DFT results

Task: estimate the rev-vdW-DF2 result for dissociation of adsorbed Al(CH₃O)I₂ into Al(CH₃O)I* and I* on Al-terminated Al₃Ta(110).
Answer: aluminum-iodine distance in the activated complex (bond being broken) 5.00 Å, imaginary frequency of the transition state (magnitude, rigid slab) 17 cm⁻¹, Q_ads^TS (Bader, net) -1.06 e and E_ZPE(TS) − E_ZPE(IS) -0.01 eV

Task: estimate the ωB97X-D3(BJ) result for gaseous HSO2⁻ (singlet, anion of: hydridodioxosulfur).
Answer: harmonic wavenumber of normal mode 1 of 6 in order of increasing frequency 473 cm⁻¹, harmonic wavenumber of normal mode 2 of 6 in order of increasing frequency 1033 cm⁻¹, harmonic wavenumber of normal mode 3 of 6 in order of increasing frequency 1062 cm⁻¹, harmonic wavenumber of normal mode 4 of 6 in order of increasing frequency 1074 cm⁻¹, harmonic wavenumber of normal mode 5 of 6 in order of increasing frequency 1145 cm⁻¹ and harmonic wavenumber of normal mode 6 of 6 in order of increasing frequency 2077 cm⁻¹